When the reaction O-H* + Hf(OiPr)4 → O-Hf(OiPr)3* + iPrOH (Hf(OiPr)4 = tetraisopropoxohafnium) at a full inhibitor layer of bis(dimethylamino)dimethylsilane (bound by SiMe2(NMe2)2 + H* → SiC4H12N* + C2H7N; 1.7 per nm²) on a-HfO$_2$ slab with 6.7 surface OH per nm² (1.19 nm² of surface per supercell) is calculated with r2SCAN+rVV10 (remark: not checked against measurements; a surface atom is drawn up, over an unknown barrier; one patch of a glass that a learned potential made), the reaction energy (from the separated reactants to the adsorbed products) is -0.38 eV and the reaction energy (from the separated reactants to the separated products) is 0.46 eV. When the reaction Mo(NMe2)3* + H2 → MoH(NMe2)2* + HNMe2 on Cu2O(100) with 5.6 bridging OH per nm² (a model of copper's native oxide), carrying the product of O-H* + Mo(NMe2)4 → O-Mo(NMe2)3* + HNMe2 (1.43 nm² of surface per supercell) is calculated with r2SCAN+rVV10 (remark: not checked against measurements), the reaction energy (from the separated reactants to the adsorbed products) is -0.10 eV. When the reaction O-[C3H9Si]* + Y(MeCp)3 → O-Y(MeCp)2* + [C3H9Si]MeCp (Y(MeCp)3 = tris(methylcyclopentadienyl)yttrium) at a full inhibitor layer of (dimethylamino)trimethylsilane (bound by SiMe3(NMe2) + H* → SiC3H9* + C2H7N; 2.8 per nm²) on a-SiO$_2$ slab with 4.1 surface OH per nm² (1.45 nm² of surface per supercell) is calculated with optB88-vdW//r2SCAN+rVV10 (remark: not checked against measurements; one patch of a glass that a learned potential made; the slab has a lower form), the reaction energy (from the separated reactants to the separated products) is 0.60 eV. When the reaction MoCl5 → MoCl5* (between the inhibitors) at a full inhibitor layer of FC6H4NH2 (bound by FC6H4NH2 → C6H5NF* + ½ H2; 2.7 per nm²) on clean W(110) (1.48 nm² of surface per supercell) is calculated with rev-vdW-DF2//r2SCAN+rVV10 (remark: not checked against measurements; its electronic state is in doubt; the inhibitors move aside, over an unknown barrier), the reaction energy (from the separated reactants to the adsorbed products) is -3.06 eV. When the reaction Si-H* + Ru(dmbd)(CO)3 → Si-Ru(CO)3(dmbd·H)* (Ru(dmbd)(CO)3 = tricarbonyl(2,3-dimethylbutadiene)ruthenium) on Si$_{0.5}$Ge$_{0.5}$(100)-(2×1):H (1 H per dimer atom) (1.22 nm² of surface per supercell) is calculated with HSE06-D3(BJ)//r2SCAN+rVV10 (remark: not checked against measurements; one random arrangement of the alloy), the reaction energy (from the separated reactants to the adsorbed products) is -0.59 eV. We ran r2SCAN+rVV10 on the reaction O-H* + MoCl5 → O-MoCl4* + HCl at a full inhibitor layer of butanethiol (bound by BuSH + OH* → C4H9S* + H2O; 5.8 per nm²), less one molecule per cell, on hydroxylated hexagonal La2O3(0001), with 10.0 OH per nm² (1.20 nm² cell) (remark: not checked against measurements; the slab has a lower form; the surface has many forms, and lower ones may exist) and found that its reaction energy (from the separated reactants to the separated products) is -0.43 eV. We ran rev-vdW-DF2//r2SCAN+rVV10 on the reaction C6H9* + H2O → BuCCH + OH* at a full inhibitor layer of 1-hexyne (bound by BuCCH → C6H9* + ½ H2; 6.1 per nm²) on clean Cu(111) (1.48 nm² of surface per supercell) (remark: r2SCAN+rVV10 missed its lab check on layers' densities and losses; other bonds change too) and found that its reaction energy (from the separated reactants to the separated products) is 1.41 eV and its desorption energy of the gaseous product is 1.20 eV. When the reaction C3H9OSi* + H2 → C3H10OSi + H* at a full inhibitor layer of (dimethylamino)trimethylsilane (bound by SiMe3(NMe2) + H* → SiC3H9* + C2H7N; 2.5 per nm²) on disordered RuO$_2$ layer on Ru(0001), with 3.8 OH per nm² (a model of ruthenium's native oxide) (1.57 nm² of surface per supercell) is calculated with optB88-vdW//r2SCAN+rVV10 (remark: r2SCAN+rVV10 missed its lab check on layers' densities and losses; its electronic state is in doubt; one patch of a glass that a learned potential made), the reaction energy (from the separated reactants to the adsorbed products) is -0.56 eV, the reaction energy (from the separated reactants to the separated products) is 0.95 eV and the desorption energy of the gaseous product is 1.51 eV. We ran optB88-vdW//r2SCAN+rVV10 on the reaction Cu(hfac)2 → Cu(hfac)* + hfac* (Cu(hfac)2 = bis(hexafluoroacetylacetonato)copper) at a full inhibitor layer of (dimethylamino)trimethylsilane (bound by SiMe3(NMe2) → SiC5H14N* + ½ H2; 1.9 per nm²), less one molecule per cell, on clean Ru(0001) (1.57 nm² of surface per supercell) (remark: not checked against measurements) and found that its reaction energy (from the separated reactants to the adsorbed products) is -4.21 eV. When the reaction O-H* + Hf(NMe2)4 → O-Hf(NMe2)3* + HNMe2 (with further changes of bonds; Hf(NMe2)4 = tetrakis(dimethylamido)hafnium) on GaN(0001) with θ(OH) = 0.75 and θ(H$_2$O) = 0.25 per top-layer Ga atom (1.05 nm² of surface per supercell) is calculated with r2SCAN+rVV10 (remark: not checked against measurements; other bonds change too; the gaseous product is hardly bound there; the polar slab has an unscreened field; the slab has a lower form), the reaction energy (from the separated reactants to the adsorbed products) is -2.44 eV. When the reaction Ru(chd)(CO)2* + H2 → Ru(chd)(CO)(H2)* + CO on amorphous Al$_2$O$_3$ with 7.2 OH/nm² after Ru(chd)(CO)$_3$ → Ru(chd)(CO)$_2$* + CO (1.11 nm² of surface per supercell) is calculated with ωB97M-V//r2SCAN+rVV10 (remark: not checked against measurements; one patch of a glass that a learned potential made; the slab has a lower form), the reaction energy (from the separated reactants to the adsorbed products) is 0.76 eV, the reaction energy (from the separated reactants to the separated products) is 0.96 eV and the desorption energy of the gaseous product is 0.20 eV. We ran r2SCAN+rVV10 on the reaction Mo(C6H6)* + H2 → MoH(C6H6)* + H* (with that H on an atom that held the fragment) on amorphous TiO$_2$ substrate (OH coverage 4.1 nm⁻²) on which Mo(C$_6$H$_6$)$_2$ has reacted to give surface-bound Mo(C$_6$H$_6$) and free C$_6$H$_6$ (1.46 nm² of surface per supercell) (remark: not checked against measurements; one patch of a glass that a learned potential made; the precursor's own reaction is doubtful; the reference surface relaxed to a lower form) and found that its reaction energy (from the separated reactants to the adsorbed products) is 0.48 eV. We ran r2SCAN+rVV10 on the reaction Ru(EtCp)(NC4H4) → C11H12NRu* + H* (by C-H scission, on the surface's metal atoms; Ru(EtCp)(NC4H4) = (ethylcyclopentadienyl)(pyrrolyl)ruthenium) at a full inhibitor layer of acetic acid (bound by AcOH → C2H3O2* + ½ H2; 5.6 per nm²), less one molecule per cell, on clean (100) surface of TiN (1.78 nm² of surface per supercell) (remark: not checked against measurements; other bonds change too) and found that its reaction energy (from the separated reactants to the adsorbed products) is 0.28 eV. We ran optB88-vdW//r2SCAN+rVV10 on the reaction Ru(dmpd)* + H2 → RuH* + Hdmpd on β-Si3N4(0001) with 6.0 OH and 6.0 NH per nm², carrying the product of O-H* + Ru(dmpd)2 → O-Ru(dmpd)* + Hdmpd (1.50 nm² of surface per supercell) (remark: not checked against measurements; the precursor's own reaction is doubtful; the slab has a lower form) and found that its reaction energy (from the separated reactants to the adsorbed products) is -0.08 eV, its reaction energy (from the separated reactants to the separated products) is 2.92 eV, its reaction energy (from the separated reactants to the separated products, with the surface annealed) is 2.50 eV and its desorption energy of the gaseous product is 3.00 eV. We ran HSE06-D3(BJ)//r2SCAN+rVV10 on the reaction Ru(dmbd)(CO)2* + H2 → Ru(dmbd)(CO)2(H2) (which leaves the surface) on wurtzite CoO(0001) with 5.7 bridging OH per nm² (a model of cobalt's native oxide), carrying the product of Ru(dmbd)(CO)3 → Ru(dmbd)(CO)2* + CO (1.40 nm² of surface per supercell) (remark: not checked against measurements; other bonds change too) and found that its reaction energy (from the separated reactants to the adsorbed products) is -0.09 eV, its reaction energy (from the separated reactants to the separated products) is 1.26 eV and its desorption energy of the gaseous product is 1.35 eV. We ran HSE06-D3(BJ)//r2SCAN+rVV10 on the reaction Mo(CO)6 → MoC6O6* (in which the surface's O-H bond parts) on (0001)-oriented wurtzite ZnO with a hydroxyl-terminated surface carrying 5.6 bridged OH groups/nm² (1.08 nm² of surface per supercell) (remark: not checked against measurements; the polar slab has an unscreened field) and found that its reaction energy (from the separated reactants to the adsorbed products, with the surface annealed) is -1.64 eV.